Computed values

## MoW3Te8 (Imm2), -2% biaxial strain in the (010) plane
rev-vdW-DF2 results
calculated bandgap energy: 0.7 eV

## monoclinic Mg2Ni10As3P (No. 5), +3% (010) biaxial strain
optB88-vdW results
calculated bandgap energy: 0.0 eV

## trigonal ordered PtSe1.2Te0.8 (No. 164), +1.5% uniaxial strain parallel to [1-100]
HSE06+D3(BJ) results
calculated bandgap energy: 0.0 eV

## monoclinic Mn2Hf3Si4 (No. 12), +1.5% (001) biaxial strain
OFR2 results
calculated bandgap energy: 0.0 eV

## monoclinic NaBiHf2O6 (No. 12), at the lattice parameters of NaBiTi2O6
DFT-HSE06 results
calculated bandgap energy: 4.0 eV

## tetragonal Zr4Si4Te2SeS (No. 107)
DFT-HSE06 results
calculated bandgap energy: 0.0 eV

## Ca2BiNbO6 (C2/m)
DD-RSH-CAM results
calculated bandgap energy: 3.5 eV

## rhombohedral InGa3Al3Sb7 (No. 160)
DFT-HSE06 results
calculated bandgap energy: 0.7 eV

## rhombohedral C3H12BN (No. 160), under an applied pressure of 3 GPa
evGW@r2SCAN results
calculated bandgap energy: 10.8 eV

## InSbO4 (Cmmm), on the lattice of BiSbO4
HSE12s results
calculated bandgap energy: 1.4 eV

## trigonal K2SnF6 (No. 164)
vdW-DF-cx results
calculated bandgap energy: 4.8 eV

## Be2SnPbSb4 (I-4)
DFT-HSE06 results
calculated bandgap energy: 0.0 eV